Computed values

At the r2SCAN level, the Ta-Al compound Ta₂Al (space group I4/mmm) shows a density of states within about 0.2 eV of the Fermi energy of 0.877 states/eV per atom and a Fermi-surface average of vF of 3.302 10⁵ m/s.

At the PBEsol level, LuTaSe₄ (lutetium tantalum selenide) (space group C2/c) shows a density of states within about 0.4 eV of the Fermi energy of 0.108 states/eV per atom, a modulus of rigidity (Hill average) of 31.08 GPa, a Young's modulus E in the Hill approximation of 81.34 GPa, a largest normal-mode wavenumber at the simulation cell's Brillouin-zone center of 265.8 1/cm, a Voigt-Reuss-Hill Poisson ratio ν_VRH of 0.308 and a polycrystalline longitudinal sound velocity of 3.749 km/s.

According to r2SCAN, Na₃SbS₂Se₂ (space group Fmm2) has a theoretical Eg^dir of 1.864 eV.

According to r2SCAN+D4, BaSiO₃ (space group R3̄m) (remark: without LO-TO splitting) has an ω_max(Γ) of 808 1/cm.

According to PBEsol, the Ca-Pd-Cu-Ga compound CaPdCuGa₂ (space group I4̄m2) (remark: without LO-TO splitting) has an ω_max(Γ) of 229 1/cm.

At the HSE06 level, CsAgHfF₆ (cesium silver hafnium fluoride) (space group P312) shows a minimum optical phonon frequency ω_min at the Γ point (imaginary modes negative) of 33.88 1/cm.

At the LDA level, Ca₄Al₃GaO₁₀ (calcium aluminum gallium oxide) (space group C2/m) (remark: doubtful: it includes the strain energy of another functional's geometry) shows an energy relative to the composition-weighted average of Ca₂Al₂O₅ and Ca₂Ga₂O₅ in their Fmmm forms of 10.68 meV per atom.

At the LDA level, Mo2N (space group R-3m) (at 2 GPa) shows a density of states within about 0.2 eV of the Fermi energy of 0.553 states/eV per atom and a Fermi-surface average of vF of 4.260 10⁵ m/s.

According to r2SCAN+SOC, the La-Nb-Ru compound LaNb₂Ru₃ (space group P4/mmm) (+2.4% biaxial strain in the (100) plane) has a cell volume per atom of 19 Å³/atom.

According to SevenNet-0 (machine-learned potential), W₆AlGa₂C₃ (tungsten aluminum gallium carbide) (space group Cm) has a modulus of rigidity (Hill average) of 49.29 GPa, a Young's modulus E in the Hill approximation of 136.2 GPa, a largest normal-mode wavenumber at the simulation cell's Brillouin-zone center of 632.0 1/cm, an energy relative to the composition-weighted average of W₂GaC and W₂AlC in their R3m forms of 0.129 meV per atom, a Voigt-Reuss-Hill Poisson ratio ν_VRH of 0.382 and a polycrystalline longitudinal sound velocity of 4.366 km/s.

At the HSE06 level, In₃Al₃N₂Sb₄ (space group P3m1) shows a density of states within about 0.4 eV of the Fermi energy of 0.144 states/eV per atom.

According to r2SCAN, In4Al2As3Sb3 (space group P3m1) (remark: without LO-TO splitting) has an ω_max(Γ) of 314 1/cm.